{"compound": "InCrFe2O4Cl4", "system": "sheet", "method": "RPBE", "remark": "not the ground state; doubtful: it includes the strain energy of another functional's geometry", "E_mix (reference: InCr3O4Cl4 and InFe3O4Cl4 sheets of the same type) [meV/atom]": -3.081}